Computed values

formula	space group	case	theory	remark	result
HgAuF₄	P-1	-	HSE06	-	theoretical min. direct gap 3.00 eV
Ca2NF	I41/amd	-	r2SCAN	-	density ρ 3.07 g/cm^3; signed distance to the hull of all other phases (positive above) -71 meV per atom; E_coh 4.72 eV per atom
GeSeS	Pmm2	-	r²SCAN+rVV10	-	formation energy -0.3 eV per atom
Cs2SrScBr6	P-6m2	-	r²SCAN+rVV10	-	formation energy -2.1 eV per atom
CsB₂F₇	C2	-	r2SCAN	-	density ρ 2.56 g/cm^3; signed distance to the hull of all other phases (positive above) 12 meV per atom; E_coh 5.07 eV per atom
Y₃CHSe₂	P6₃/mmc	-	DD-r²SCANH with spin-orbit coupling	-	theoretical energy gap 1.5 eV
Ni₂CuIn₄Ga	R-3m	without spin polarization	r2SCAN	-	mean atomic volume 18 Å³ per atom
K₂Cr(BO₃)₂	R-3m	-	r²SCAN+rVV10	the magnetic order is undecided	max. atomic moment 1.87 μB; volume magnetization μ_0M 0.19 T; abs(P(E_F)) 100 %; energy gain of the FM state over the most stable alternative spin configuration -0.1 meV per magnetic atom